Calculated properties

Compound  Space group  Theory  Mixing energy relative to Hg$_{4}$CdSe$_{4}$Te and Hg$_{4}$MgSe$_{4}$Te in the Imm2 structure [meV/atom]
monoclinic Hg$_{8}$MgCdSe$_{8}$Te$_{2}$  C2  PBEsol  0.283